Calculated properties

1. hexagonal molybdenum mononitride (MoN) (P6₃/mmc), V_N⁰ center, 32-atom cell, N-rich: PET-OMat-S (machine-learned potential) ΔE_f 1.21 eV
2. hexagonal Pb₃Zr₅ (P6₃/mcm), Hᵢ⁰ center, 32-atom cell, Pb-rich: PBEsol ΔE_f -0.46 eV